Computed values

With r²SCAN, we obtain for FeLa₄OS₆ (Cm, monoclinic) an effective mass of electrons of 8.60 m0.

Calculations on TlTm(SO4)2 (C2/m) with r²SCAN yield an effective mass of electrons of 0.71 m0.

With r2SCAN+U, we obtain for RaFe2AmO5 (P4/nmm) an effective mass of electrons of 0.67 m0.

With r²SCAN, we obtain for MgBaGe (P6₃/mmc, hexagonal) an effective mass of electrons of 0.25 m0.

Calculations on C₁₂H₁₄ClN₅O₄ (P-1, triclinic) with r2SCAN+rVV10 yield an effective mass of electrons of 14.00 m0.

Calculations on TeSO4 (Ima2) with r²SCAN yield an effective mass of electrons of 0.72 m0.

Calculations on KTl3Cr2O8 (P-3m1) with r²SCAN yield an effective mass of electrons of 1.70 m0.

Calculations on TlMnBr4 (P-1) with r2SCAN+U+rVV10 yield an effective mass of electrons of 1.00 m0.

Calculations on PdFe₂TlCl₈ (C2/m, monoclinic) with r2SCAN+U+rVV10 yield an effective mass of electrons of 7.60 m0.

Calculations on Li2Ti2CoRhSn2 (P-4m2) with r²SCAN yield an effective mass of electrons of 3.40 m0.

With r2SCAN+U, we obtain for NaFe2(HPO4)(PO4) (P-1) an effective mass of electrons of 1.50 m0.

With r²SCAN, we obtain for Ru₂HgO₆ (P-31m, trigonal) an effective mass of electrons of 3.30 m0.

With r2SCAN+rVV10, we obtain for YTlI₄ (C2/m, monoclinic) an effective mass of electrons of 0.85 m0.

Calculations on TlLiRb₂Te₂ (Ibam, orthorhombic) with r2SCAN+rVV10 yield an effective mass of electrons of 1.20 m0.

Calculations on Ca₃GeBr₈ (R-3m, rhombohedral) with r2SCAN+rVV10 yield an effective mass of electrons of 0.70 m0.

Calculations on Ga₃KBr₈ (C2/m, monoclinic) with r2SCAN+rVV10 yield an effective mass of electrons of 1.40 m0.

Calculations on In₂AuS₃Cl (R-3m, rhombohedral) with r²SCAN yield an effective mass of electrons of 0.12 m0.

Calculations on Ca₂Br₃Cl (P-3m1, trigonal) with r2SCAN+rVV10 yield an effective mass of electrons of 1.00 m0.

Calculations on C₂H₅N₁₁O₂ (P-1, triclinic) with r2SCAN+rVV10 yield an effective mass of electrons of 20.00 m0.

Calculations on C16H16N2O2S (P-1) with r2SCAN+rVV10 yield an effective mass of electrons of 7.10 m0.

Calculations on MnCs₃F₅ (I4/mcm, tetragonal) with r2SCAN+U yield an effective mass of electrons of 0.54 m0.

Calculations on Ag(C2H6N2S)(CN) (P-1) with r2SCAN+rVV10 yield an effective mass of electrons of 2.20 m0.

Calculations on MgIBr (P21/m) with r2SCAN+rVV10 yield an effective mass of electrons of 0.31 m0.

Calculations on RbFe2Cl6 (C2) with r2SCAN+U+rVV10 yield an effective mass of electrons of 11.00 m0.